DFT results

With HSE06 hybrid DFT, we obtain for Ba on Hf's site next to Ba on Hf's site in monoclinic HfO2 [P21/c] (charge -1, spin 1/2, about C1 symmetry, nucleus: Hf with 7 O at 2.01 to 2.28 Å, 2.01 Å from the atom with the most spin) (remark: this charge is never the stable one; the isotropic part lacks core polarization) a Hf-177 isotropic HFCC of -26.2 MHz and a ¹⁷⁷Hf anisotropic hyperfine parameter b (A∥ = a + 2b) of -0.70 MHz.